Computed values

[optB88-vdW] Co1 Fe1 Mn1 Sn1 (F4̄3m): electronic density of states near the Fermi level (within about 0.2 eV) = 0.829 states/eV per atom, ⟨v_F⟩ = 1.596 10⁵ m/s, electron spin polarization in an energy window around E_F = 70.41 %, maximum spin magnetic moment on a single atom = 2.849 μ_B
[PBE] C3 Ge1 Si4 (P4̄3m), -3% biaxial (001) strain at constant perpendicular cell length: nearest-neighbor distance averaged over all atoms = 1.963 Å, shortest C–X distance (X in the first shell) = 1.930 Å, distance from C to its farthest first-shell neighbor = 1.939 Å
[PET-MAD-S 1.6 (machine-learned potential)] Ga3 N1 P2 (Cc), ε = +3% along [100], all other strain components zero: strain energy = 9.413 meV per atom, uniaxial stress (tension positive) = 5.784 GPa
[r2SCAN+rVV10] As2 Cl1 P1 (P3m1) (remark: doubtful: it includes the strain energy of another functional's geometry): formation energy per atom = -0.04 eV per atom
[HSE06] Cr1 Nb1 Se4, ultrathin sheet, +2.4% equibiaxial in-plane strain (remark: doubtful: this k-mesh is coarse for a metal): workfunction = 5.68 eV
[r2SCAN] ordered Sc₁.₅Al₀.₅BN₃ (Cm): ρ_calc = 3.462 g/cm^3, nearest-neighbor distance averaged over all atoms = 1.723 Å, lattice parameter a = 12.20 Å, b lattice parameter = 3.164 Å, length of lattice vector c = 6.835 Å, lattice parameter β (conventional cell) = 103.5 °
[rev-vdW-DF2] ordered GeS₀.₂₅Se₀.₂₅Te₀.₅, ultrathin sheet, +3.2% equibiaxial in-plane strain: ionisation energy = 4.89 eV
[SevenNet-0 (machine-learned potential)] ordered Ga₀.₅Al₀.₅Bi (P4̄m2), sheared by +1.5% between the [100] and [001] axes: lowest optical-branch frequency at the BZ center (negative for an imaginary mode) = 47.14 cm⁻¹
[GFN1-xTB (tight binding)] ordered In₀.₈Al₀.₂N (C2/m), +2% biaxial strain parallel to (001): V/N = 13.9 A^3/atom
[PBE+U] O1 Pb1 (Fm3̄m): G_VRH = 37.80 GPa, Young's modulus (Voigt–Reuss–Hill average) = 98.66 GPa, polycrystalline Poisson's ratio ν (Hill average) = 0.305, polycrystalline longitudinal elastic wave velocity v_l = 3.667 km s⁻¹, v_t (polycrystal) = 1.943 km s⁻¹, Debye temperature from elastic constants = 244.4 K
[PBEsol] Hf1 N5 Nb2 Ta2 (I4mm): formation energy per atom = -1.34 eV per atom
[PBEsol] La1 Ni3 (R3̄m), +0.5% biaxial strain parallel to (0001) (remark: doubtful): electronic density of states near the Fermi level (within about 0.4 eV) = 0.826 states/eV per atom
[SCAN] CsCl-type YRh: electronic density of states near the Fermi level (within about 0.2 eV) = 0.533 states/eV per atom, ⟨v_F⟩ = 5.247 10⁵ m/s
[revPBE+D3(BJ)] Ge4 Li9 (P6₃/mmc), under uniaxial strain of +2.4% in the [0001] direction: electronic density of states near the Fermi level (within about 0.4 eV) = 0.210 states/eV per atom
[r2SCAN] Ge6 Nb2 W1 (C222): electronic density of states near the Fermi level (within about 0.2 eV) = 0.299 states/eV per atom
[r2SCAN] Ba1 Nb3 O6 (R3m): electronic density of states near the Fermi level (within about 0.2 eV) = 0.316 states/eV per atom